Computed values

Compound; Symmetry; Case; Method; Result
walstromite (BaCa2Si3O9); -; electrons; HSE06+SOC; "Seebeck coefficient at 900 K (doping 1e+18 per cm³) -532 μV/K; Seebeck coefficient at 900 K (doping 1e+19 per cm³) -336 μV/K; Seebeck coefficient at 900 K (doping 1e+20 per cm³) -154 μV/K"
LaAg3Se3; R-3; holes; r2SCAN+SOC; "Seebeck coefficient at 900 K (doping 1e+18 per cm³) 696 μV/K; Seebeck coefficient at 900 K (doping 1e+19 per cm³) 500 μV/K; Seebeck coefficient at 900 K (doping 1e+20 per cm³) 311 μV/K; Seebeck coefficient at 900 K (doping 1e+21 per cm³) 147 μV/K"
orthorhombic ErSCl; Pmmn; electrons; r2SCAN+SOC; "Seebeck coefficient at 900 K (doping 1e+18 per cm³) -760 μV/K; Seebeck coefficient at 900 K (doping 1e+19 per cm³) -562 μV/K; Seebeck coefficient at 900 K (doping 1e+20 per cm³) -366 μV/K; Seebeck coefficient at 900 K (doping 1e+21 per cm³) -183 μV/K"
chalcopyrite AgGaS2; I-42d; electrons; HSE06+SOC; "Seebeck coefficient at 900 K (doping 1e+18 per cm³) -430 μV/K; Seebeck coefficient at 900 K (doping 1e+19 per cm³) -238 μV/K; Seebeck coefficient at 900 K (doping 1e+20 per cm³) -88 μV/K"